Simulation summary

Ce(C2H3O2)(OH)(H2O)5⁺ (aq) (distorted dodecahedral, doublet, ligand bound by 2 carboxyl O; ligand, in any protonation state: acetate) was studied in ωB97M-V/SMD//B3LYP-D4 with no outer waters, where its IAO charge on Ce equals 1.37 e, its intrinsic atomic orbital charge on the acetate ligand equals -0.66 e, its average IAO charge per water ligand equals 0.15 e, its IAO partial charge of the OH ligand equals -0.48 e, its max q_IAO(H) equals 0.427 e and its unpaired spin population on the Ce atom equals 1.01. the gas-phase dissociation B(PH3)⁻ → B⁻ + PH3 was studied in ωB97M-V//ωB97X-D3(BJ) (remark: not checked against measurements), where its E_diss at 0 K equals 0.77 eV. Within transition-state theory on rev-vdW-DF2//r²SCAN+rVV10, HfCl4 adsorbed on a full inhibitor layer of benzotriazole (bound by benzotriazole + OH* → C6H4N3* + H2O; 2.1 per nm²) on amorphous SiO2 with 4.1 OH per nm² (1.45 nm² cell) (remark: not checked against measurements; one patch of a glass that a learned potential made; the slab has a lower form; with estimated vibrations) is found to have an E_a(molecular desorption, 250 °C) in the Arrhenius rate law of 0.92 eV, a log10(k_des/s⁻¹) for molecular desorption at 150 °C of 6.4, a log10(k_des/s⁻¹) for molecular desorption at 250 °C of 8.5 and a log10(k_des/s⁻¹) for molecular desorption at 350 °C of 9.9. Al(Me-amd)(CH3) adsorbed on Cu(111) (Me-amd: N,N'-dimethylacetamidinate) was studied in optB88-vdW//rev-vdW-DF2 (remark: the same calculation in rev-vdW-DF2 missed its lab check), where its formation energy (reference phases: Al(s), CH4(g), NH3(g), H2(g)) equals 2.35 eV. Within r²SCAN+rVV10 with HSE06 band edges, an aluminum-on-molybdenum substitution in 2H-MoSe2 (atoms exchanged with reservoirs of the pure elements) (remark: not checked against measurements) is found to have a formation energy ΔE_f with the Fermi level at the center of the bandgap of 2.50 eV and a ground-state defect charge for E_F − E_V = E_g/2 of -1 e. A Zn atom (bonded to 5 O; 3.78 Å from the defect) at an O vacancy (charge 0; the missing O was bonded to 4 Zn; nearest metals Zn at 1.4 Å, Zn at 1.9 Å, Zn at 1.9 Å, Ga at 3.3 Å and Zn at 3.5 Å) in amorphous gallium zinc oxide with an atomic Ga:Zn ratio of 1:5 was studied in LAK on r²SCAN geometries (remark: such values missed their lab check; a learned potential made the glass), where its ⁶⁷Zn quadrupolar coupling constant C_Q equals -17.2 MHz. the reaction Al(CH3)3Cl* → Al(CH3)3* + Cl* on Rh(111) was studied in RPBE//rev-vdW-DF2 (remark: a pose with a barely broken bond is lower; an earlier saddle may be higher; the saddle is mainly another motion than the bond's breaking; further bonds break past the saddle), where its E_TS − E_IS, with the adsorbed reactant as initial state equals 0.47 eV. An O atom (bonded to 2 In and 1 Ga; 2.57 Å from the defect) at an O vacancy (charge 0; the missing O was bonded to 3 In and 1 Zn; nearest metals In at 1.4 Å, In at 2.0 Å, In at 2.7 Å, Zn at 2.7 Å and Ga at 3.1 Å) in amorphous InGaZnO4 (cooled at 3 K/ps) was studied in DFT (r2SCAN) (remark: not checked against measurements; a learned potential made the glass; it may ionize in a larger cell; with the core hole its sign may differ), where its initial-state O 1s core-level binding energy shift relative to the O average in the defect-free film equals -0.13 eV and its initial-state ΔBE(O 1s) vs. the same atom without the defect equals 0.33 eV. Within PBE0-D3(BJ)//ωB97X-D3(BJ), neutral loss of SiH3 on electron ionization of gas-phase P(SiH3)3 (giving rearranged P(SiH3)2⁺ + 2e⁻) (remark: not checked against measurements) is found to have a thermochemical threshold at 0 K of 10.49 eV. A defect pair of an oxygen-on-nitrogen substitution and a carbon-on-silicon substitution in β-Si3N4 (charge state +1, Cs symmetry) was studied in HSE06 at r²SCAN's lattice, where its mean separation of the defect's carbon atom from 3 neighbouring nitrogen atoms equals 1.390 angstrom and its mean separation of the defect's oxygen atom from 2 neighbouring silicon atoms equals 1.643 angstrom. Zr2Rh (space group I4/mcm) (r2SCAN structure) was studied in HSE06 + Boltzmann transport with a constant mean free path (remark: the same calculation in r2SCAN missed its lab check; the lattice has imaginary phonons at 295 K in one or more functionals), where its single-band carrier concentration at 295 K from the absolute value of the mean R_H equals 12.8 ×10²² cm⁻³ and its ratio of Hall mobility to mean free path (in nm) at 295 K equals 0.429 cm²/Vs. the Ge–Zr pair (neutral atoms, isolated) (lowest unrestricted SCF solution located) was studied in scalar-relativistic r²SCAN, where its total spin squared ⟨S²⟩ at an interatomic distance of 1.3 Å equals 2.01, its total spin squared ⟨S²⟩ at an interatomic distance of 1.4 Å equals 2.01, its total spin squared ⟨S²⟩ at an interatomic distance of 1.5 Å equals 2.01, its total spin squared ⟨S²⟩ at an interatomic distance of 1.6 Å equals 2.01, its total spin squared ⟨S²⟩ at an interatomic distance of 1.8 Å equals 2.01 and its total spin squared ⟨S²⟩ at an interatomic distance of 2 Å equals 2.01.